DFT results

wurtzite ZnO [P63mc], Cu on Zn's site next to a vacancy of Zn, charge 0, spin 3/2, about C1 symmetry, nucleus: O with 1 Cu at 1.82 Å and 2 Zn at 1.95 Å, 1.82 Å from the atom with the most spin
functional: HSE06
remark: sensitive to the k-mesh
a<sub>iso</sub>(¹⁷O): -12.2 MHz
¹⁷O dipolar hyperfine coupling T (A∥ = a<sub>iso</sub> + 2T): -20.3 MHz
electric quadrupole interaction constant eQV_zz/h of O-17: -5.78 MHz
asymmetry parameter η: 0.60
net spin within the atom's Voronoi cell: 0.437 electrons
s-projected spin magnetization within the atom's PAW sphere: 0.008 electrons

the first intermediate in the aqueous cleavage of the Si-N bond of Si(NH2)3-N(CH3)SiH3 (a cluster model of SiCN) by water (helped by H3PO4), 3 further explicit waters, etchant at 1 mol/L, associative path; at this point: adduct
functional: B3LYP-D4/C-PCM
Si(central)–N(leaving) bond length: 1.766 Å
d(Si–O) of the new bond: 1.803 Å
∠(new ligand–central atom–leaving group): 93 degrees